Compound & Space group & System & Functional & Result \\
\hline
Hf-Nb-Al compound Hf$_{2}$NbAl & P4/mmm, #123 & - & r2SCAN+SOC & N(E) within ~0.4 eV of E$_{F}$ 0.974 states/eV per atom \\
Ba$_{2}$AgO$_{3}$ (barium silver oxide) & Immm, #71 & - & r2SCAN+rVV10 & N(E) within ~0.4 eV of E$_{F}$ 0.111 states/eV per atom \\
Hf2ZrTiPd4Ge8 & I4mm & - & r2SCAN+SOC & N(E) within ~0.4 eV of E$_{F}$ 0.529 states/eV per atom; excess enthalpy over a mechanical mixture of P4mm HfTiPd$_{2}$Ge$_{4}$ and P4mm HfZrPd$_{2}$Ge$_{4}$ 6.078 meV/atom \\
Fe-Ga compound Fe$_{6}$Ga & C2/m, #12 & - & DFT (r2SCAN) & N(E) within ~0.4 eV of E$_{F}$ 0.560 states/eV per atom; spin polarization near E$_{F}$ -40.14 %; largest local magnetic moment (spin contribution) 2.712 μ_B \\
Ta-Nb-W-Mo compound TaNb$_{2}$W$_{4}$Mo & Pmmm, #47 & neutral Mo$_{\mathrm{Ta}}$ center, 32-atom simulation cell & hybrid DFT (HSE06) & N(E) within ~0.4 eV of E$_{F}$ 0.407 states/eV per atom \\
Ba-Bi compound Ba$_{5}$Bi$_{3}$ & P6$_{3}$/mcm, #193 & - & SOGGA11 & N(E) within ~0.4 eV of E$_{F}$ 0.515 states/eV per atom \\
Nb-Pd compound NbPd$_{2}$ & Immm, #71 & In$_{\mathrm{Pd}}$ center, sublattice concentration 1/18 & optB88-vdW & N(E) within ~0.4 eV of E$_{F}$ 0.609 states/eV per atom \\
ordered W$_{0.2}$Mo$_{0.8}$N & P$\bar{6}$m2, #187 & - & DFT (PBEsol) & N(E) within ~0.4 eV of E$_{F}$ 0.550 states/eV per atom \\
Mg$_{15}$Si (magnesium silicide) & P$\bar{6}$m2, #187 & neutral Si$_{\mathrm{i}}$ center, 48-atom simulation cell & TM & N(E) within ~0.4 eV of E$_{F}$ 0.405 states/eV per atom \\
Ta$_{9}$MoNb$_{2}$C$_{6}$ (tantalum molybdenum niobium carbide) & Cm, #8 & near pair & hybrid DFT (HSE06) & N(E) within ~0.4 eV of E$_{F}$ 0.258 states/eV per atom \\
Pd$_{6}$Ba$_{2}$SiP & R$\bar{3}$m, #166 & - & DFT (r2SCAN) & N(E) within ~0.4 eV of E$_{F}$ 0.347 states/eV per atom \\
WMoCr & P3m1 & neutral Cr vacancy (next to 3 Cr, 5 Mo and 6 W), 36-atom cell & hybrid DFT (HSE06) & N(E) within ~0.4 eV of E$_{F}$ 0.387 states/eV per atom \\